Calculations on the (110) surface of Y3AlN (space group Cmcm) (13.6 Å film) with LDA yield a work function of 2.9 eV. Calculations on the (1 1 0) surface of iron copper oxide (FeCuO) (space group P4/nmm, tetragonal) (thickness t = 8.0 Å) with PBEsol (remark: not the ground state) yield a work function of 4.4 eV. Calculations on the (0 1 0) Au<sub>3</sub>InSbBi surface (space group P2<sub>1</sub>/m, monoclinic) (thickness t = 6.1 Å) with AM05 yield a work function of 4.2 eV. With r²SCAN+SOC, we obtain for the (1 1 0) surface of Ti<sub>2</sub>WCu intermetallic (space group P4/mmm, tetragonal) (thickness t = 8.9 Å) a work function of 4.5 eV. With HSE06, we obtain for a (010) film of Al2Cu (about 8 Å thick ({110} on the underlying cubic axes), with Ru for the outermost Cu) a work function of 4.4 eV. With r²SCAN+SOC, we obtain for the (10-10) surface of Rh<sub>2</sub>In<sub>2</sub>Sn intermetallic (space group P-3m1, trigonal) (thickness t = 11.5 Å) a work function of 4.5 eV. With SOGGA, we obtain for the (1 0 0) surface of cobalt aluminum germanide (CoAlGe) (space group P4/nmm, tetragonal) (thickness t = 11.7 Å) (remark: doubtful: the differences between the cells may be largely numerical noise or rounding) a work function of 4.7 eV. Calculations on the (1 0 0) surface of Y<sub>2</sub>Zn<sub>2</sub>Al intermetallic (space group P4/mbm, tetragonal) (thickness t = 13.8 Å) with rMS-RPBEl yield a work function of 2.7 eV. With LDA, we obtain for the (0 1 0) surface of copper phosphide (CuP<sub>4</sub>) (space group P2<sub>1</sub>/c, monoclinic) (thickness t = 9.7 Å) a work function of 5.2 eV. With vdW-DF-cx, we obtain for the (11-20) surface of palladium monotelluride (PdTe) (space group R3m, rhombohedral) (thickness t = 11.0 Å) a work function of 4.9 eV. With PBEsol, we obtain for the (0 1 0) surface of scandium iron silicide (Sc<sub>2</sub>FeSi<sub>2</sub>) (space group C2/m, monoclinic) (thickness t = 3.9 Å) a work function of 3.9 eV. With HISS, we obtain for the (1 0 0) surface of W<sub>4</sub>Mn intermetallic (space group I4/m, tetragonal) (thickness t = 3.4 Å) (remark: doubtful) a work function of 3.9 eV. Calculations on a thin (110)-oriented layer of ZrHfCSi (~12 Å thick, indexed on the ordered crystal's axes, outermost Si replaced by Ge) with PBEsol yield a work function of 4.7 eV. Calculations on the (100) surface of CaGe3 (space group I4/mmm) (7.6 Å film) with r2SCAN yield a work function of 3.6 eV. Calculations on the (1 0 0) surface of hafnium niobium nitride (HfNb<sub>4</sub>N<sub>5</sub>) (space group I4/m, tetragonal) (thickness t = 3.5 Å) with HSE06 yield a work function of 3.4 eV. Calculations on the (1 1 0) surface of MgSc<sub>2</sub>In intermetallic (space group Pmmm, orthorhombic) (thickness t = 7.7 Å) with PBEsol yield a work function of 4.0 eV. With HISS, we obtain for the (10-10) ordered W<sub>1.5</sub>Mo<sub>1.5</sub>Al surface (space group R32, rhombohedral) (thickness t = 6.0 Å) a work function of 4.4 eV. With r²SCAN+SOC, we obtain for the (101) surface of W5Mo4 (space group I4/mmm) (11.9 Å film) a work function of 4.0 eV. Calculations on the (110) surface of La2YNi (space group P4mm) (7.4 Å film) with SOGGA yield a work function of 2.8 eV. Calculations on the (010) surface of Zr2AlSi2 (space group C2/c) (10.4 Å film) with PBEsol yield a work function of 3.8 eV. Calculations on the (110) surface of Ba2MgAu (space group P4/mmm) (11.4 Å film) with r²SCAN+SOC yield a work function of 2.4 eV. With PBEsol, we obtain for the (10-10) surface of Ba<sub>2</sub>SrAu<sub>6</sub> intermetallic (space group P6/mmm, hexagonal) (thickness t = 7.1 Å) a work function of 3.2 eV. Calculations on the (0001) surface of RhCu<sub>3</sub>Ga<sub>3</sub> intermetallic (space group P6<sub>3</sub>/m, hexagonal) (thickness t = 4.1 Å) with PBEsol yield a work function of 4.5 eV. With r²SCAN+SOC, we obtain for the (100) surface of MgHf2In3 (space group Cmmm) (8.3 Å film) a work function of 4.1 eV. With HSE06, we obtain for the (0 0 1) surface of palladium nickel phosphide (PdNi<sub>2</sub>P) (space group Cmcm, orthorhombic) (thickness t = 6.5 Å) a work function of 4.1 eV. Calculations on the (11-20) surface of ZrNiAuAl (space group P-3m1) (10.6 Å film) with r2SCAN yield a work function of 4.4 eV. With HSE06, we obtain for the (0 0 1) surface of niobium aluminum carbide (Nb<sub>3</sub>Al<sub>2</sub>C) (space group P4<sub>1</sub>32, cubic) (thickness t = 3.5 Å) (remark: doubtful) a work function of 4.0 eV. With HSE12, we obtain for a thin (101)-oriented layer of Au<sub>2</sub>In intermetallic (approximately 9 Å thick) (remark: doubtful: this k-mesh is coarse for a metal) a work function of 4.5 eV. Calculations on the (10-10) surface of KPbBi intermetallic (space group P6<sub>3</sub>mc, hexagonal) (thickness t = 16.1 Å) with r²SCAN+rVV10 yield a work function of 3.4 eV. Calculations on the (1 0 0) AlB<sub>2</sub>P<sub>2</sub>As surface (space group I-4m2, tetragonal) (thickness t = 6.9 Å) with r2SCAN yield a work function of 4.9 eV. With r2SCAN, we obtain for the (100) surface of W2Co3Pt4 (space group C2/m) (12.1 Å film) (remark: doubtful) a work function of 4.2 eV. With r2SCAN, we obtain for the (0 0 1) surface of Ir<sub>2</sub>Rh intermetallic (space group Immm, orthorhombic) (thickness t = 12.1 Å) a work function of 4.8 eV.